BaMg<sub>2</sub>BiSb [P3m1] (temperature: 300, bands: hse06, carriers: electrons, doping: 19) was studied in strained cells' levels (r²SCAN, without spin-orbit coupling), where its electron deformation potential equals 2.4 eV.